* the reaction CHCCHC* → CCHCC* + H* on Ir(100): harmonic transition-state theory on optB88-vdW//rev-vdW-DF2 (remark: the same calculation in rev-vdW-DF2 missed its lab check on barriers) log10(k$_{1}$/s⁻¹), forward step, T = 200 °C 2.9, log10(k$_{1}$/s⁻¹), forward step, T = 300 °C 4.7, log10(k$_{1}$/s⁻¹), forward step, T = 400 °C 6.0, log₁₀(k_−1/s⁻¹), reverse step, per site with θ = 1 for each reacting adsorbate, T = 300 °C 6.9
* the reaction AlH3(N(CH3)3)* → AlH3* + N(CH3)3* on Mo(110) precovered with 8.0 Cl per nm², 1.12 nm² cell: harmonic transition-state theory on rev-vdW-DF2 (remark: this method missed its lab check on clean surfaces' barriers; the layer rearranges into a higher form than its reference, and a lower one may exist; it may split as it lands; the barrier may be too high, as the path starts above the reactants' lowest state; only an estimate, as no saddle converged; may be too fast, as any rise to the separated fragments isn't counted) log10(k$_{1}$/s⁻¹), forward step, T = 200 °C -6.8, log10(k$_{1}$/s⁻¹), forward step, T = 300 °C -3.1, log10(k$_{1}$/s⁻¹), forward step, T = 400 °C -0.4